- P41212 SiO2(100)/F-43m ZnSe(110) interface: r²SCAN+rVV10 with HSE06 band edges valence offset (film less substrate) -2.35 eV, conduction offset (film less substrate) 2.86 eV
- R-3m KErS2(10-14)/P21 Te2O5(001) interface: r²SCAN+rVV10 with HSE06 band edges (remark: 4f levels left out) valence offset (film less substrate) 2.36 eV, conduction offset (film less substrate) 2.23 eV
- P-3m1 La2O3(0001)/C2/m MnPS3(001) interface: r²SCAN+rVV10 with HSE06 band edges valence offset (film less substrate) 0.595 eV, conduction offset (film less substrate) 2.88 eV
- I41/amd TbPO4(100) on P63/mmc GaS(0001): r²SCAN+rVV10 with HSE06 band edges (remark: 4f levels left out) valence offset (film less substrate) -2.45 eV, conduction offset (film less substrate) 3.18 eV